DFT results

a-GaZnO (Ga:Zn = 5:1), Ga atom (bonded to 4 O; to 5 O without the defect; 3.18 Å from the defect) at an O vacancy holding two H (charge +2; as one H on metal and a hydroxyl; the missing O was bonded to 3 Ga; nearest metals Ga at 1.6 Å, Ga at 2.6 Å, Ga at 3.0 Å, Ga at 3.3 Å and Ga at 3.3 Å) | LAK on r²SCAN geometries (remark: such values missed their lab check; a learned potential made the glass) | C_Q (e²qQ/h) of ⁷¹Ga -19.1 MHz